Formula & Case & Functional & Remark & Activation entropy at 298 K and 1 bar (from separated reactants, singlet path) [J/(mol K)] & Zero-point contribution to the activation enthalpy (from separated reactants, singlet path) [kJ/mol] \\
\hline
ligand redistribution ScBr$_{3}$(g) + SiH$_{2}$Cl$_{2}$(g) → ScBr$_{2}$Cl(g) + SiH$_{2}$BrCl(g) & - & ωB97X-D3(BJ) & - & -166.5 & 2.6 \\
gas-phase reaction Hf(CH3)2Cp2 + Si(NH2)4 → Hf(CH3)(NH2)Cp2 + Si(CH3)(NH2)3 & second reactant: a molecular model of an amino group; surface modeled: silicon nitride & ωB97X-D3(BJ) & another of the model's groups binds in the highest saddle, which may lie too low & -216.6 & 18.5 \\